r²SCAN+rVV10 gives AlMe3 adsorbed on hydroxylated rutile SnO2(110), with 4.7 terminal OH and 4.7 bridging OH per nm² (coverage 0.78 per nm², reacted: split into AlCH3 (on O) and C2H6 (unbound), 2 Al-C bonds opened and 1 C-C bond formed) (remark: not checked against measurements; electrons probably enter the slab's conduction band, so it's sensitive to the cell and method; depends on the slab's thickness; counts from the monomer, though the vapour can be largely dimers; other products may be lower) a ΔE_ads, reactive, from the gas phase (exothermic < 0) of -2.02 eV.
rev-vdW-DF2//r²SCAN+rVV10 gives AlEt3 adsorbed on Si0.5Ge0.5(100)-(2×1), with one H on each dimer atom (coverage 0.82 per nm², reacted: split into AlC4H10 (on Ge) and C2H5 (on Si), 1 Al-C bond opened) (remark: not checked against measurements; one random arrangement of the alloy; counts from the monomer, though the vapour can be largely dimers; other products may be lower) a ΔE_ads, reactive, from the gas phase (exothermic < 0) of -0.92 eV.